DFT (r2SCAN) gives monoclinic GdSO4Cl in P2_1/c an average spin moment ms per Gd site including the moments it induces of 7 Bohr magnetons.
r2SCAN+U predicts that EuB2S4 in P21/c has an average spin moment ms per Eu site including the moments it induces of 6.99 Bohr magnetons.
DFT (r2SCAN) predicts that monoclinic Ir2Y5O12 in C2/m has an average spin moment ms per Ir site including the moments it induces of 1.5 Bohr magnetons.
DFT (r2SCAN) gives BiFeCr2O8 in C2/m an average spin moment ms per Fe site including the moments it induces of 4.78 Bohr magnetons and an average spin moment ms per Cr site including the moments it induces of 1.9 Bohr magnetons.